* Al4CaO8Sr (space group Imm2, #44), neutral vacant O site (site 3 of 3), 42-site supercell, all Δμ = 0 relative to the elemental phases: MS1 (remark: doubtful: it includes the strain energy of another functional's geometry) formation enthalpy 6.2 eV
* Ir8Ni3 (space group C2/m, #12), (001) facet, slab thickness = 9.3 Å: optB88-vdW density of states within about 0.2 eV of the Fermi energy 1.697 states/eV per atom
* 1T-TiTe2 (space group P-3m1), Bi substituting for Ti, 1 in 9: HSE06+D3(BJ) density of states within about 0.4 eV of the Fermi energy 0.278 states/eV per atom
* Ni2Pd9Te (space group P4/mmm, #123): r2SCAN (remark: doubtful: the run may have ended in a false, metastable or unconverged electronic or spin state) length of lattice vector a 3.915 angstrom, lattice parameter c 11.67 angstrom
* As5Ga7Sb2 (space group R3m, #160), substitutional Zn impurity at the Ga site (site 6 of 7), Zn doping level: 14.3%: HSE06 calculated energy gap between occupied and unoccupied states 0.000 eV
* MoSi2-type PdTi2 (space group I4/mmm, #139), substitutional Si impurity at the Ti site, site fraction 1/18: HSE06 density of states within about 0.4 eV of the Fermi energy 0.523 states/eV per atom
* Mo8TaW2 (space group C2/m, #12), (100) facet, slab thickness = 11.2 Å: PBEsol surface energy γ 3.8 J/m²
* MnNiSe3 (space group R-3, #148): rMS-RPBEl (remark: doubtful: it includes the strain energy of another functional's geometry) E_f -0.3 eV/atom
* Ag6SnSb (space group P4/mmm), Pb substituting for Sn, 1 in 4: LDA (remark: doubtful: it includes the strain energy of another functional's geometry) substitution energy E_sub 0.3 eV
* Pd8AuSn6 (space group R-3), (0001) surface, 10.9 Å film: r2SCAN calculated VBM–CBM gap 0.0 eV
* CrPt5 (space group P4/mmm, #123), (110) facet, slab thickness = 3.8 Å: PBEsol vacuum work function 5.7 eV
* Hf4MgN5 (space group I4/m, #87), (100) facet, slab thickness = 10.6 Å: PET-OMat-S (machine-learned potential) surface energy γ 1.7 J/m²
* A15 W, Ag at a substitutional site (14-fold site), Ag doping level: 12.5%: HSE06 density of states within about 0.4 eV of the Fermi energy 0.489 states/eV per atom
* AuBaBiPtSb (space group P2_1/m, #11), (100) facet, slab thickness = 9.8 Å: PBEsol density of states within about 0.2 eV of the Fermi energy 0.454 states/eV per atom
* CaGePt (space group Imm2, #44): r2SCAN+SOC density of states within about 0.4 eV of the Fermi energy 0.364 states/eV per atom
* S2Zr (space group Fd-3m, #227): PET-OMAD-S (machine-learned potential) longitudinal sound speed in the polycrystalline material 4.583 km s⁻¹, polycrystalline transverse sound velocity 2.700 km s⁻¹, Debye temperature from elastic wave velocities 315.3 K